DFT results

[r2SCAN molecular dynamics] p(2×2) asymmetric-dimer model of clean Ge(100), one impact of a neutral 50 eV Ar atom, impact along the surface normal, aimed at 0.1 Å from the centre of the broadest gap between the top-lying atoms, b = 1.88 Å relative to Ge 1.6 Å below the top and b = 0.26 Å relative to Ge 3.0 Å below the top, slab at 0 K, at the peak of the force on the projectile (remark: one trajectory, not a mean): force F exerted on the projectile = 104.7 eV/Å, distance between the projectile and the nearest Ge atom = 1.34 angstrom, depth z of the projectile (z = 0 at the topmost host atom, z > 0 below) = 1.75 angstrom, projectile kinetic energy Ek = 8.61 eV
[r2SCAN molecular dynamics] amorphous Al₂O₃ with fluorine, reconstructed, one impact of a neutral 25 eV Ar atom, at the instant of maximum force on the projectile, normal incidence onto a 0 K slab, aimed 0.1 Å from the highest Al, flight line 0.84 Å from F (1.3 Å above the top) and 0.10 Å from Al (at the top) (remark: one trajectory, not a mean; a learned potential made the glass): force F exerted on the projectile = 21.9 eV/Å, distance between the projectile and the nearest F atom = 1.65 angstrom, depth z of the projectile (z = 0 at the topmost host atom, z > 0 below) = -2.44 angstrom, projectile kinetic energy Ek = 14.85 eV